Rh4ZnIn3 (space group P4/mmm, tetragonal) was studied in DFT-r2SCAN, where its permittivity at 633 nm (ε1) equals 0.45 and its permittivity at 633 nm (ε2) equals 19.
YVMnSi2 (space group I-4m2, tetragonal) was studied in DFT-r2SCAN, where its nearest neighbours (Si–Si) equals 2.39 Å, its nearest neighbours (Mn–Si) equals 2.48 Å, its nearest neighbours (V–Si) equals 2.48 Å and its nearest neighbours (Y–Si) equals 3.04 Å.
Within r2SCAN+rVV10, Ag5UCl12 (space group P-1, triclinic) is found to have a site moments (U) of 1.12 μB.
Within r2SCAN+U, TlNiInF6 (space group P312, trigonal) is found to have an electron effective mass of 0.61 electron masses.
Within r2SCAN+rVV10 shifted to the HSE06 gap, TlSmP2Se6 (space group P21, monoclinic) is found to have a refractive index at long wavelengths of 2.77, an electronic permittivity of 7.65, a refractive index at 589 nm of 3.07, a birefringence at long wavelengths of 0.100, a birefringence at 589 nm of 0.102 and an onset of direct absorption at 1 per μm of 2.40 eV.
MgIn9Ga2 (space group P4/mmm, tetragonal) was studied in DFT-r2SCAN, where its absorption of a small sphere in water (400 to 700 nm) equals 3.2 μm²/μm³ and its absorption of a small sphere in water (700 to 1350 nm) equals 0.90 μm²/μm³.
AgPtAuF6 (space group P-31c, trigonal) was studied in r2SCAN + SOC, where its valence spin splitting equals 0.00 meV, its valence spin splitting coefficient α equals 0.00 eV Å, its conduction spin splitting equals 0.00 meV and its conduction spin splitting coefficient α equals 0.00 eV Å.
Within DFT-r2SCAN, Sr2Pt3Zn4Sn (space group P-4m2, tetragonal) is found to have an interband ε2 (3 eV) of 9.3 and an interband ε2 (5 eV) of 4.7.
Within DFT-r2SCAN, MgAu2Ga2 (space group P63/mmc, hexagonal) is found to have an interband ε2 (0.5 eV) of 85, an interband ε2 (0.75 eV) of 31, an interband ε2 (1 eV) of 16, an interband ε2 (1.25 eV) of 16, an interband ε2 (1.5 eV) of 20 and an interband ε2 (2 eV) of 15.
Rb3Tm2Cu4Br13 (space group Pn-3, cubic) was studied in r2SCAN+rVV10, where its shear modulus equals 8.6 GPa, its Young's modulus equals 23.4 GPa, its Poisson ratio equals 0.35, its density equals 4.85 g/cm³, its hydrostatic bulk modulus equals 26.4 GPa and its universal anisotropy index equals 0.84.
Within r2SCAN+rVV10, Ba3Pd2Bi7 (space group Cmmm, orthorhombic) is found to have a mean Bader charge (Ba) of 1.25 e, a mean Bader charge (Pd) of -0.62 e and a mean Bader charge (Bi) of -0.36 e.
Fr3K2AgSb2 (space group R-3m) was studied in r2SCAN + SOC, where its r2SCAN gap with the coupling equals 1.14 eV.
Ru2O2F3 (space group C2/c, monoclinic) was studied in DFT-r2SCAN, where its electron effective mass equals 2.20 electron masses.
Within DFT-r2SCAN, Sc3AuN (space group R-3c, rhombohedral) is found to have a reflectance (450 nm) of 40 %, a reflectance (550 nm) of 37 %, a reflectance (633 nm) of 36 % and a reflectance (650 nm) of 36 %.
Ca2Pd4BiSb3 (space group P-4m2, tetragonal) was studied in DFT-r2SCAN, where its interband ε2 (0.5 eV) equals 89, its interband ε2 (0.75 eV) equals 50, its interband ε2 (1 eV) equals 25, its interband ε2 (1.25 eV) equals 26, its interband ε2 (1.5 eV) equals 17 and its interband ε2 (2 eV) equals 6.8.
Within r2SCAN+rVV10, SrCaS2 (space group P4/nmm) is found to have an electron effective mass of 0.42 electron masses.
4H-BaMnO3 (space group P63/mmc) was studied in r2SCAN+U, where its mean Bader charge (Ba) equals 1.61 e, its mean Bader charge (Mn) equals 1.96 e and its mean Bader charge (O) equals -1.19 e.
Within r2SCAN+rVV10, Y6Sn2SbTe3 (space group C2/m, monoclinic) is found to have a states at Fermi level with spin-orbit coupling of 0.21 per eV per atom.
Within DFT-r2SCAN, La2Ir4GeP3 (space group P-4m2, tetragonal) is found to have a quadrupole coupling size (Ge) of 39.1 MHz and a highest NQR line (Ge) of 6.51 MHz.
Within DFT-r2SCAN, Pd2RhS2 (space group Ibam) is found to have a mean Bader basin volume (Pd) of 15.8 Å³, a mean Bader basin volume (Rh) of 14.0 Å³ and a mean Bader basin volume (S) of 15.9 Å³.
Within DFT-r2SCAN, Zr8Fe2Rh (space group C2/m) is found to have a states at the Fermi level of 0.69 per eV per atom.
Pd4CuSb (space group Cmmm, orthorhombic) was studied in DFT-r2SCAN, where its reflectance (450 nm) equals 48 %, its reflectance (550 nm) equals 57 %, its reflectance (633 nm) equals 62 % and its reflectance (650 nm) equals 62 %.
HgPu2F7 (space group P-1, triclinic) was studied in r2SCAN+U, where its nearest neighbours (Pu–F) equals 2.26 Å and its nearest neighbours (Hg–F) equals 3.11 Å.
CeScI6 (space group P-31m) was studied in r2SCAN+rVV10 shifted to the HSE06 gap, where its refractive index at long wavelengths equals 2.02, its electronic permittivity equals 4.10, its refractive index at 589 nm equals 2.12, its birefringence at long wavelengths equals 0.117, its birefringence at 589 nm equals 0.180 and its onset of direct absorption at 1 per μm equals 2.40 eV.
Tl2Mn2Cl7 (space group C2/m, monoclinic) was studied in DFT-HSE06, where its theoretical least direct gap equals 0.73 eV and its theoretical band gap with spin-orbit coupling equals 0.71 eV.
Within r2SCAN shifted to the HSE06 gap, SmTbO2Se (space group P3m1, trigonal) is found to have a refractive index at 589 nm (across c) of 2.32 and a refractive index at 589 nm (along c) of 2.35.
Sn3Bi8 (space group P-1) was studied in r2SCAN+rVV10, where its states at Fermi level with spin-orbit coupling equals 0.45 per eV per atom.
Within DFT-r2SCAN, Mg2GaO2(BO3) (space group Pbam) is found to have a distance to the next valence band of 0.00 eV.
Ba5Sr7 (space group C2/m, monoclinic) was studied in DFT-r2SCAN, where its shear modulus equals 5.8 GPa, its Young's modulus equals 14.6 GPa, its Poisson ratio equals 0.26, its density equals 3.03 g/cm³, its hydrostatic bulk modulus equals 10.0 GPa and its universal anisotropy index equals 3.7.
HfTiMnIr (space group F-43m, cubic) was studied in DFT-r2SCAN, where its states at Fermi level with spin-orbit coupling equals 0.16 per eV per atom and its cohesive energy with spin-orbit coupling equals 5.69 eV/atom.
Nb2VSe2S4 (space group P3m1, trigonal) was studied in r2SCAN+rVV10, where its site moments (V) equals 1.04 μB.
Ca3AlP3 (space group Cmce, orthorhombic) was studied in DFT-r2SCAN, where its electron density of states mass equals 0.62 m_e, its effective density of conduction states at 300 K equals 1.2e+19 per cm³, its distance to the next conduction band equals 0.38 eV, its hole mass equals 1.4 m_e, its hole density of states mass equals 1.7 m_e and its effective density of valence states at 300 K equals 5.6e+19 per cm³.